Simulation summary

silicon-I, pair made of an interstitial Cl atom and a Se substitutional (Cl$_{\mathrm{i}}$–Se$_{\mathrm{Si}}$), charge 0, spin 1/2, about Cs symmetry, nucleus: Si with 3 Si at 2.34 to 2.35 Å and 1 Se at 2.41 Å, 4.15 Å from the atom with the most spin; DFT-HSE06 (remark: probably depends on the cell's size; sensitive to the k-mesh; the isotropic part lacks core polarization); Fermi-contact hyperfine coupling a for silicon-29: -5.05 MHz; b(²⁹Si) (A∥ = a + 2b): -5.72 MHz